Calculations on Bi2Cs2In (No. 12) with r2SCAN+rVV10 yield a mean Bader basin volume V_Bader of Cs of 40.9 Å^3, a mean Bader basin volume V_Bader of In of 31.4 Å^3 and a mean Bader basin volume V_Bader of Bi of 48.9 Å^3.
With r2SCAN meta-GGA, we obtain for Co5CrGa4 (No. 123) an interband imaginary permittivity ε″ at 3 eV of 17 and an interband imaginary permittivity ε″ at 5 eV of 9.8.